Simulation summary

With PBEsol, we obtain for Sr2Cu3O5 (strontium copper oxide) in Immm, no. 71 (strained +0.75% in shear between [010] and [001]) a D(E) averaged from about 0.2 eV below to about 0.2 eV above E_F of 0.498 states/eV per atom, a strain energy E_s of 0.153 meV per atom and a shear stress τ of 0.524 GPa. With rev-vdW-DF2, we obtain for S2Se2Te2W3 in P3m1, no. 156 (ordered, space group P3m1, 4% unlike pairs) an energy measured from that of the P3m1 ordering with an unlike-pair fraction of 0% of -3.058 meV per atom. With SevenNet-l3i5 (machine-learned potential), we obtain for the Au-Ni-In compound Au2NiIn in I4/mmm, no. 139 a V/N of 17 A^3/atom. Calculations on AsSb in C2/m, no. 12 with r2SCAN+rVV10 yield a D(E) averaged from about 0.2 eV below to about 0.2 eV above E_F of 0.071 states/eV per atom. Calculations on LaZnAl2Ge in I4mm with vdW-DF-C09 yield an E_form of -0.5 eV/atom. With PBEsol, we obtain for Ti6RuPd in Pm-3 a D(E) averaged from about 0.2 eV below to about 0.2 eV above E_F of 1.375 states/eV per atom. Calculations on PtCuO4 (platinum copper oxide) in I4_1md, no. 109 with rev-vdW-DF2 (remark: doubtful: it includes the strain energy of another functional's geometry) yield an E_form of -0.5 eV/atom. Calculations on Ag3AlGa2S6 (silver aluminum gallium sulfide) in P31m, no. 157 (ordered, space group P31m, 33% unlike pairs) with HSE06 yield a computed energy band gap of 1.9 eV.